According to PBE0-D3(BJ)/SMD//B3LYP-D4, the aqueous cleavage of the Si-O bond of Si(OH)3-OH by water (helped by F⁻) (3 further explicit waters, etchant at 1 mol/L, associative path) (remark: this method missed its lab check; the change with temperature is unreliable) has a log10 of the Eyring rate per bond in s⁻¹ (80 °C, 1 mol/L of etchant) of -0.5.